Simulation summary

[HSE06@PBE] ordered ZnS₀.₅Se₀.₅ [No. 115], uniaxially strained by -1.5% along [100]: calculated energy gap = 2.69 eV
[HSE] alpha-As₂Te₃ [No. 12]: calculated energy gap = 0.71 eV [measured: band gap = 1.0 eV (monoclinic, 0 K)]
[GGA-PBEsol] Ni3Cd3Te4 [Pm], -2.4% biaxial strain in the (010) plane: calculated energy gap = 0.00 eV
[mBJ] gaspéite (NiCO₃): calculated energy gap = 5.23 eV